Computed values

compound	symmetry	method	volume [Å³ per atom]
AlGa4Sb5	R3m	PET-MAD-S 1.6+D3(BJ) (machine-learned potential)	28.5
BSeCl	Amm2	rVV10	24.0